According to ωB97M-V/C-PCM//B3LYP-D4, Ge(OH)3-OSi(OH)3 + H2O (aqueous Ge–O cleavage, SiGe oxide cluster model) (associative pathway in pure water, 3 extra explicit H2O) (remark: this method missed its lab check) has a G_rel of the reactant complex (RC) at 25 °C, with the infinitely separated reactants set to zero of 7.8 kJ mol⁻¹, a G_rel of the 1st intermediate (adduct, T = 25 °C, referenced to separated reactants) of 20.2 kJ mol⁻¹, a Gibbs free energy of the second intermediate (adduct) relative to the separated reactants at 25 °C of 56.6 kJ mol⁻¹, a Gibbs energy ΔG at 25 °C of the third intermediate (an adduct) referenced to infinitely separated reactants of 35.4 kJ mol⁻¹ and a Gibbs free energy of the product complex relative to the separated reactants at 25 °C of 21.4 kJ mol⁻¹.

According to ωB97M-V with measured sublimation enthalpies, the reaction Ru(dmpd)2(g) + 3 H2(g) → Ru(s) + 7 C2H4(g) (dmpd: 2,4-dimethylpentadienyl) (remark: this method missed its lab check) has a ΔH_298K for the reaction of 1.84 eV.

According to optB88-vdW//PBE0-D3(BJ), the gas-phase reaction RhO2 → Rh + O2 (remark: not checked against measurements; spin-orbit coupling is treated only roughly; a ground state's spin is unsure) has a ΔHr(T = 298 K) of 419.7 kJ mol⁻¹.

According to rev-vdW-DF2, C adatom overlayer on Ir(211) (lateral cell area: 1.09 nm²) (remark: the surface itself rearranges; may be far too high, as forms that rebuild the surface were set aside) has a work function Φ at 11.0 nm⁻² of 5.52 eV, a layer-averaged Bader charge of the adsorbates at a surface density of 11.0 nm⁻² of -0.52 e, a work function Φ at 14.6 nm⁻² of 5.82 eV and a layer-averaged Bader charge of the adsorbates at a surface density of 14.6 nm⁻² of -0.47 e.

According to scalar-relativistic CCSD(T), the isolated neutral W–Hg diatomic system (lowest-energy electronic solution found, head-on encounter, energy as ECM) (remark: not checked against measurements; lacks spin-orbit coupling, which matters here; less sure, as one determinant describes the pair poorly) has a minimum interatomic separation R_min in a collision at 10 eV of 1.839 angstrom.

At the B3LYP-D4/C-PCM level, the third transition state in the aqueous cleavage of the Si-Si bond of Si(SiH3)2(OH)-SiH3 (a cluster model of silicon) by H2F3⁻ (3 further explicit waters, etchant at 1 mol/L, associative path; at this point: Si-F forms and 5 H transfers) shows a distance between the central Si and the leaving Si of 3.977 angstrom and an absolute value of the imaginary frequency of 764 cm^-1.

At the r2SCAN+rVV10 level, the reaction Hf(NMe2)4 → HfC8H24N4(H)* (in which the surface's O-H bond parts, with what it took from the surface in brackets; Hf(NMe2)4 = tetrakis(dimethylamido)hafnium) at a full inhibitor layer of trichloro(propyl)silane (bound by Si(nPr)Cl3 + H* → SiC3H7Cl2* + HCl; 2.5 per nm²) on amorphous HfO2 with 6.7×10¹⁴ OH/cm² (slab cell with a surface area of 1.19 nm²) (remark: one patch of a glass that a learned potential made) shows a Bader charge of the reacting O atom at the transition state of -1.32 e, a Bader charge of the reacting H atom at the transition state of 0.57 e and a Bader charge of the reacting N atom at the transition state of -1.22 e.

At the transition-state theory on rev-vdW-DF2//r2SCAN+rVV10 level, H2 adsorbed on Cu2O(100) with 5.6 bridging OH per nm² (a model of copper's native oxide), carrying the product of Mo(CO)6 → Mo(CO)5* + CO (slab cell with a surface area of 1.43 nm²) (remark: not checked against measurements) shows a 150 °C rate constant for desorption as the intact molecule, as log10(k/s⁻¹) of 12.2, a 250 °C rate constant for desorption as the intact molecule, as log10(k/s⁻¹) of 12.2, a 350 °C rate constant for desorption as the intact molecule, as log10(k/s⁻¹) of 12.1 and a 450 °C rate constant for desorption as the intact molecule, as log10(k/s⁻¹) of 12.1.

At the r2SCAN+rVV10 level, the reaction O-[C3H9Si]* + MoCl5 → O-MoCl4* + [C3H9Si]Cl at a full inhibitor layer of (dimethylamino)trimethylsilane (bound by SiMe3(NMe2) + H* → SiC3H9* + C2H7N; 2.0 per nm²) on β-Si3N4(0001) surface terminated with 6.0 OH nm⁻² and 6.0 NH nm⁻² (slab cell with a surface area of 1.50 nm²) (remark: not checked against measurements; the separated products may be too high; the slab has a lower form) shows a ΔE_rxn (separated reactants → separated products) of 0.24 eV.

According to ωB97M-V//ωB97X-D3(BJ), gaseous Ir(CH3CH(CH3)O)F5 (remark: the doublet is spin-contaminated, so the true gap may be twice this; strong spin-orbit coupling is left out) has an energy of the doublet relative to the quartet of 32.8 kJ/mol.

At the harmonic transition-state theory on r2SCAN+rVV10//rev-vdW-DF2 level, the surface reaction SiF2I* → SiFI* + F* on the Ni-terminated δ-Ni2Si(100) surface (axes b < a < c) (remark: the same calculation in rev-vdW-DF2 missed its lab check on barriers; a bond is so stretched that an adsorbate may be little more than its pieces) shows a log10 kf(200 °C) in s⁻¹ of -1.8, a log10 kf(300 °C) in s⁻¹ of 0.8 and a log10 kf(400 °C) in s⁻¹ of 2.5.

According to harmonic transition-state theory on r2SCAN+rVV10//rev-vdW-DF2, *AlH(CH3)2 → *Al(CH3)2 + *H on Al3Ta(110) (Al-terminated) (remark: the same calculation in rev-vdW-DF2 missed its lab check on barriers) has a log10 kf(200 °C) in s⁻¹ of 6.0, a log10 kf(300 °C) in s⁻¹ of 7.5, a log10 kf(400 °C) in s⁻¹ of 8.5 and a log10 γ at 300 °C, γ = reaction probability per gas-surface collision of 0.0.

At the harmonic transition-state theory on RPBE//rev-vdW-DF2 level, the splitting of surface-bound Al(CH3) into one aluminum adatom and adsorbed CH3 on the (321) face of molybdenum shows a log10 kf(200 °C) in s⁻¹ of 10.7, a log10 kf(300 °C) in s⁻¹ of 11.0, a log10 kf(400 °C) in s⁻¹ of 11.2 and a log10 of the backward rate constant in site⁻¹ s⁻¹ at 300 °C and unit coverages of 7.1.

At the ωB97X-D3(BJ) level, gaseous Zr(SH)4 (name: tetrakis(sulfanyl)zirconium) shows a zero point energy (ZPE) of 0.964 eV.

According to HSE, H adatom on a freestanding 2H-MoSe2 monolayer (remark: the same atoms are lower as another defect; not checked against measurements) has a binding energy of the free neutral atom to the sheet (positive if bound) of 0.52 eV.

According to PBEsol (partly with r2SCAN force constants) + T-matrix and Boltzmann transport, a Be substitutional on Al in sapphire (Al2O3) (defect charge -1, Be in a relaxed off-site position, scattering by free carriers excluded, 1e20 defects per cm³, mean over crystal directions) (remark: the same calculation in r2SCAN missed its lab check on dopants that give free carriers; the defect's scattering is probably a little low) has a 300 K lattice thermal conductivity with phonon MFPs boundary-limited to 20 nm of 11.4 W/m·K, a 300 K lattice thermal conductivity with phonon MFPs boundary-limited to 100 nm of 18.3 W/m·K and a 300 K lattice thermal conductivity with phonon MFPs boundary-limited to 1000 nm of 26.7 W/m·K.